Simulation summary

| compound | space group | case | functional | remark | result |
|---|---|---|---|---|---|
| Si–Si cleavage step in silicon wet etching by aqueous HO2⁻ (cluster model Si(SiH3)2(OH)-SiH3, no O–O cleavage) | - | 1 M etchant, 3 more waters treated explicitly, associative channel | r²SCAN-D4/SMD//B3LYP-D4 | this method missed its lab check; the change with temperature is unreliable | log10 of the per-bond transition state theory rate in s⁻¹ at 80 °C in 1 M etchant 4.3 |
| Si(001)-(2×1) surface terminated with hydrogen except at the reaction site | - | band of the bend of GeH bonded to Ge and two Si (2 modes per cell) at the reacting site after the step AsH3(g) → AsH2* + H* (at the two atoms of one dimer (bare Ge and bare Ge)), computational cell 2.4 nm² in area | r²SCAN+rVV10 | the product may have lower forms | intensity-weighted band center in the harmonic approximation 568 cm-1; vibrational wavenumber in the harmonic approximation with hydrogen exchanged for deuterium 405 cm-1 |
| the gas-phase dissociative electron attachment e⁻ + ZrCl2(OtBu) → ZrCl2⁻ + OtBu | - | - | ωB97M-V//ωB97X-D3(BJ) | not checked against measurements | 0 K thermochemical threshold energy 3.84 eV |
| polar orthorhombic (Pca21) ZrO2 with La on 6.25% of the cation sites, Gd on 6.25% of the cation sites and compensating vacancies on 3.12% of the O sites | - | stress-free, one quasi-random Zr28La2Gd2O62 cell | r2SCAN | not checked against measurements; the polar phase is strongly distorted | lattice parameter a 5.287 Å; lattice parameter b 5.145 Å; unit-cell parameter c 5.183 Å |
| bare W(110) versus amorphous Si3N4 with 4.3 NH2 and 4.3 NH per nm² | - | initial uptake of Mo(CO)6 after the inhibitor trimethoxy(propyl)silane (100 Pa; a full layer wherever it stays), precursor partial pressure 10 Pa | transition-state theory on rev-vdW-DF2//r²SCAN+rVV10 (no better than guessing on published processes) | this method missed its lab check on sticking probabilities; first steps on ideal surfaces, not a film's selectivity; one patch of a glass that a learned potential made; the limits are for a further step that takes 1 s or no time; the slab has a lower form; this approach missed its lab check on selectivity | lower limit of log10 of the uptake-rate ratio W(110)/Si3N4 at 150 °C 8.5; upper estimate of log10 of the uptake rate on W(110) relative to Si3N4 at 150 °C 13.2 |
| 180° domain boundary on (11-20) in wurtzite GaN | - | armchair inversion domain boundary, +3% biaxial strain perpendicular to the c axis | HSE06 on r²SCAN+rVV10 geometries | not checked against measurements | domain wall energy 300.4 mJ/m²; Peierls barrier of the domain wall per unit area 258.0 mJ/m² |
| C dangling bond on a top-layer C_Si antisite back-bonded to three C atoms near the polar-face SiO2/4H-SiC interface (model 4) | - | 0.9 Å into the 4H-SiC from interface 1, the Si face, (0001), of 4H-SiC against SiO2, total charge 0, reaction: C-H + H2O → C-OH + H2 | HSE06 | one path at one site in one model; not checked against measurements | forward activation energy 4.83 eV |
| CO* on Al-terminated γ-TiAl(110) | - | slab area 1.37 × 10⁻¹⁴ cm² per cell | rev-vdW-DF2 | not checked against measurements | mean adsorption energy (per adsorbate, negative for favorable adsorption) at a surface density of 0.7 nm⁻² -1.60 eV; mean adsorption energy (per adsorbate, negative for favorable adsorption) at a surface density of 2.9 nm⁻² -1.68 eV; mean adsorption energy (per adsorbate, negative for favorable adsorption) at a surface density of 4.4 nm⁻² -1.46 eV; mean adsorption energy (per adsorbate, negative for favorable adsorption) at a surface density of 5.8 nm⁻² -1.37 eV; mean adsorption energy (per adsorbate, negative for favorable adsorption) at a surface density of 7.3 nm⁻² -1.28 eV; mean adsorption energy (per adsorbate, negative for favorable adsorption) at a surface density of 8.8 nm⁻² -1.20 eV |
| acetone adsorbed on amorphous SiO2 with 4.1 F per nm² | - | coverage 0.69 per nm², reacted: its O on 1 Si, 1 of its C on 1 O, inserted into a surface bond, and in the surface 1 Si-O bond opened | RPBE-D3//r²SCAN+rVV10 | not checked against measurements; one small patch, and a learned potential made the glass; the surface is metastable, as it has a lower form; other products may be lower | E_ads for reactive adsorption from the gas phase (negative if exothermic) -0.61 eV |
| gas-phase dissociative ionization e⁻ + AlMe(NHtBu) → Al(NHtBu) + CH3⁺ + 2 e⁻ | - | - | ωB97M-V//ωB97X-D3(BJ) | not checked against measurements | 0 K thermochemical threshold energy 11.28 eV |
| vapor-phase conversion of WO2Cl2 and CO to WOCl2 and CO2 via oxygen transfer | - | - | CCSD(T)//ωB97X-D3(BJ) | the same calculation in ωB97M-V missed its lab check on activation energies; the saddle lies below the separated products; strong spin-orbit coupling is left out; its basis overbinds saddles with such heavy atoms, so the barrier is probably too low | enthalpy barrier at 298 K with respect to the free reactants on the singlet potential energy surface 118.6 kJ mol⁻¹ |
| interfacial Co in the Cu(111)/N-TiN(111) coincidence interface (N-terminated TiN) | - | solute coverage 1 atom per 0.66 nm², 4:3 coincidence cell, 30° rotation, TiN strained -2.4% and -2.4% | r2SCAN | not checked against measurements; an idealized interface, with no sites tried inside the TiN | E_seg,FS (solute, bulk Cu substitutional site to Cu fracture surface, negative if bound) 0.01 eV |
| the reaction CHOH* → HCO* + H* on N/Ti-terminated TiN(100) | - | - | harmonic transition-state theory on r²SCAN+rVV10//rev-vdW-DF2 | the same calculation in rev-vdW-DF2 missed its lab check on barriers | 200 °C forward rate constant, log10(k/s⁻¹) 8.6; 300 °C forward rate constant, log10(k/s⁻¹) 9.3; 400 °C forward rate constant, log10(k/s⁻¹) 9.8; log10 of the reverse rate coefficient in s⁻¹ per surface site at 300 °C, for unit coverages of the reacting species 6.5 |
| the reaction Ta(CH3)2(NH3)Cl2* → Ta(CH3)(NH3)Cl2* + CH3* on N-terminated ε-TaN(10-11) | - | - | harmonic transition-state theory on optB88-vdW//rev-vdW-DF2 | the same calculation in rev-vdW-DF2 missed its lab check on barriers | 200 °C forward rate constant, log10(k/s⁻¹) 7.7; 300 °C forward rate constant, log10(k/s⁻¹) 8.5; 400 °C forward rate constant, log10(k/s⁻¹) 9.1; log10 of the reverse rate coefficient in s⁻¹ per surface site at 300 °C, for unit coverages of the reacting species 2.5 |
| B20 CoSi(001) / 7 atomic planes of N-terminated rock-salt TaN(111) / B20 CoSi(001) junction | - | bottom-to-top order, 5:12:5 commensurate interface supercell (surface cells per layer), max. strain 2.7%, layer-to-layer twist of close-packed rows 7°, then 7° | r²SCAN + Landauer transport | this method missed its lab check on sharp joins of pure metals; an idealized interface; a layer is distorted or partly rebuilt; may not be converged; sensitive to the cell, as the crystal has few channels; a lower structure may exist | RA of the spin-up channel alone 201 fΩ m²; spin-down areal resistance 548 fΩ m² |
| BaPd2Bi2 | #11 | r2SCAN-optimized geometry with lattice parameters b < a < c | PBEsol + Boltzmann transport with a constant mean free path | the same calculation in r2SCAN missed its lab check; without dispersion, so weakly bound layers or chains may lie too far apart; so anisotropic that a polycrystal's value can lie far from the mean | effective carrier density derived from the magnitude of the averaged Hall coefficient at 295 K 3.52 ×10²² cm⁻³; carrier Hall mobility normalised to a mean free path of 1 nm at 295 K 0.959 cm2/V·s |
| amorphous indium-zinc oxide (2:1 In:Zn) | - | O atom (bonded to 3 In; 3.59 Å from the defect) at interstitial H (charge +1; as a hydroxyl; nearest metals Zn at 2.7 Å, In at 2.7 Å, In at 2.9 Å, Zn at 3.0 Å and In at 3.2 Å) | LAK on r²SCAN geometries | such values missed their lab check; a learned potential made the glass | ¹⁷O quadrupole coupling C_Q (eQV_zz/h) 3.17 MHz |
| rearranged OH-bearing amorphous InGaZnO4 surface at an adsorbed HF coverage of 1.7 nm⁻² | - | removal of one surface atom as H2O(g), periodic surface cell, 1.16 nm² in area | rev-vdW-DF2//r²SCAN+rVV10 | not checked against measurements; a rebuilt layer, which a real surface needn't reach; an upper bound; one patch of a glass that a learned potential made | ΔE_rem (minimum over sites found, any ligands supplied by the surface) 1.91 eV |
| the aqueous oxidation of the Ge-Ge bond of GeH2(GeH3)-GeH3 (a cluster model of germanium) by peracetic acid | - | 3 further explicit waters, etchant at 1 mol/L, one-step oxidation | B3LYP-D4/C-PCM | this method missed its lab check; B3LYP-D4 and ωB97M-V disagree, so the saddle may be misplaced; ωB97M-V's barriers for Ge and SiGe are far above those from measured etch rates | Gibbs free energy increase at 25 °C between the two points that define the ωB97M-V barrier 125.1 kJ mol⁻¹ |
| gas-phase dissociation allyl → CH2CHCH + H | - | parent molecule: allyl radical | B2GP-PLYP-D3(BJ)//ωB97X-D3(BJ) | not checked against measurements | 0 K bond dissociation energy 4.60 eV |
| hydroxylated α-Al2O3(0001), with 15.3 bridging OH per nm² | - | C atom (in C8H10O2Ru; bonded to O and Ru; one of 2 alike) of the adsorbed product of the step Ru(dmbd)(CO)3 → Ru(dmbd)(CO)2* + CO (dmbd = 2,3-dimethylbutadiene), coverage 0.73 per nm² | r²SCAN ΔSCF on r²SCAN+rVV10 geometries | not checked against measurements; the product may have lower forms | core-level C 1s binding-energy shift (relative to C bonded to O and Ru in gaseous Ru(dmbd)(CO)3) -1.54 eV; initial-state part of the C 1s shift (relative to C bonded to O and Ru in gaseous Ru(dmbd)(CO)3) -0.71 eV; final-state (screening) part of the C 1s shift (relative to C bonded to O and Ru in gaseous Ru(dmbd)(CO)3) -0.83 eV |
| reaction Ni(acac)2(g) + 5 AlH(CH3)2(g) → NiAl3(s) + 2 AlH2(acac)(g) + 2/7 CH2CCHCCH(g) + 29/14 H2(g) + 60/7 CH3(g) | - | acac: acetylacetonate | r²SCAN+rVV10//rev-vdW-DF2 | this method missed its lab check, putting depositions too far uphill | ΔE_rxn (electronic) 9.08 eV; free energy of reaction, ΔGr, at 200 °C and a partial pressure of 1 bar for each gas 4.30 eV; free energy of reaction, ΔGr, at 300 °C and a partial pressure of 1 bar for each gas 3.49 eV; free energy of reaction, ΔGr, at 400 °C and a partial pressure of 1 bar for each gas 2.69 eV |
| gaseous WOCl4(C2H4)⁻ | - | doublet, anion of: tetrachloro(ethylene)oxotungsten | ωB97X-D3(BJ) | - | zero-point energy 1.685 eV |
| gas-phase dissociative electron attachment e⁻ + In(OMe)2 → In(OMe) + OCH3⁻ | - | - | r²SCAN-D4//ωB97X-D3(BJ) | not checked against measurements | 0 K thermochemical threshold energy -0.20 eV |
| elementary step CH3CH2CH3* → CH3CH2CH2* + H* on the Si-terminated (011) surface of IrSi (axes b < a < c) | - | - | harmonic transition-state theory on RPBE//rev-vdW-DF2 | the reactant is unbound in this method, so this means little | 200 °C forward rate constant, log10(k/s⁻¹) -0.8; 300 °C forward rate constant, log10(k/s⁻¹) 1.4; 400 °C forward rate constant, log10(k/s⁻¹) 2.9 |
| the gas-phase reaction CaEt2 → CaHEt + C2H4 | - | - | CCSD(T)//PBE0-D3(BJ) | not checked against measurements | heat of reaction at 298 K (ΔH, negative if exothermic) 87.7 kJ mol⁻¹ |
| polar orthorhombic Hf0.5Zr0.5O2 with Ti substituting for 6.25% of the cations | - | (111) film, 0% biaxial strain, one Hf15Zr15Ti2O64 SQS, lowest-barrier unconstrained switching path found, 32 f.u. | HSE06 on r²SCAN+rVV10 geometries | - | calculated VBM–CBM gap (at the transition state) 5.1 eV |
| Ir(CH2CHCH2)(CO)(ads) on Ir(211) | - | - | rev-vdW-DF2 | - | net charge of the adsorbed species by Bader analysis -0.04 e; change in work function due to adsorption of one adsorbate per 1.09 nm² -0.44 eV; maximum harmonic vibrational wavenumber of the adsorbate 3021 cm-1 |
| Al8Mo3 | #12 | single-crystalline, (011) top surface, I ∥ [100], specularity parameter p = 0 at all surfaces | r²SCAN + a Boltzmann size-effect model | not checked against measurements; its bulk resistivity comes from a calculation that missed its lab check; it has a gap in HSE06, so may be no metal | electrical resistivity at T = 295 K for a square cross-section interconnect line with 5 nm width 995 μΩ cm; electrical resistivity at T = 295 K for a square cross-section interconnect line with 10 nm width 619 μΩ cm; electrical resistivity at T = 295 K for a square cross-section interconnect line with 20 nm width 413 μΩ cm |
| polar orthorhombic (Pca21) HfO2 with Ba on 3.12% of the cation sites and compensating vacancies on 1.56% of the O sites | - | (001) film with εxx = εyy = 0% in the film plane, one quasirandom Hf31BaO63 supercell, monodomain, index 1 for the long axis, index 3 for the polarization direction relative to fluorite | r2SCAN | not checked against measurements | stiffness tensor element c44 93 GPa; stiffness tensor element c55 85 GPa; stiffness tensor element c66 122 GPa |
| Σ37 (610)[001] symmetric tilt grain boundary in diamond-cubic Ge | - | - | r2SCAN | may depend on the cell's size | minimum Ge-Ge separation 2.40 Å |
| cobalt disilicide | #225 | free-standing (100) nanofilm (thickness 1.24 nm), conduction along [001] at 300 K, 9 layers of atoms, each face ending in silicon | r2SCAN | not checked against measurements | ballistic Landauer conductance per width 14.6 G₀/nm; Sharvin conductance per unit area 0.915 ×10¹⁵ S/m²; area-normalized ballistic conductance relative to bulk 1.15; conductivity relative to bulk at the same constant relaxation time 0.962 |